Computed values

RbPt4Ga4 [I4/m] by DFT (r2SCAN) => bulk modulus 91 GPa
Ba3ZnO4 [Pnma, orthorhombic] by the study of doping limits (r2SCAN, against HSE06's band edges) => EC − EF at the n-type doping limit 1.83 eV